crystal	symmetry	system	method	remark	result	observed
m-ZrO2	-	-	DFT (LDA)	doubtful: it includes the strain energy of another functional's geometry	ΔH_f -3.9 eV/atom	formation enthalpy -263.04 kcal/mol (α, monoclinic, single crystal, 298.15 K)
Ti2CN	P4/mmm, #123	(110) facet, 8.6 Å slab	DFT-PBE	-	work function 3.6 eV	-